Calculations on a C atom (bonded to 2 C and N) of intact adsorbed aniline on dried a-SiO2 with strained, exposed Si atoms and 1.4 free OH groups per nm² (adsorbed at a surface density of 0.69 × 10¹⁴ per cm²) with PBEsol ΔSCF on r²SCAN+rVV10 geometries (remark: its lab check passed, but had no case like this; one small patch, and a learned potential made the glass; the surface is metastable, as it has a lower form) yield a binding energy E_b of the carbon 1s level with respect to the vacuum level of the surface without adsorbates (calibrated to one measured line) of 292.14 eV.